Calculated properties

DD-PBE0 on HSE06 geometries predicts that a complex of substitutional Y on the Hf site and substitutional Ti on the Hf site in polar orthorhombic hafnium oxide [Pca21, No. 29] (charge 0, spin 1/2, about C1 symmetry, nucleus: Ti with 7 O at 1.88 to 2.29 Å, part of the defect, 2.15 Å from the atom with the most spin) (remark: transition-metal guests' couplings missed their lab check; a lower, rearranged state exists; the electron may be partly the host's own; the orbital term is left out, and may be large) has a ⁴⁷Ti anisotropic hyperfine coupling b (A∥ = a + 2b) of -0.22 MHz.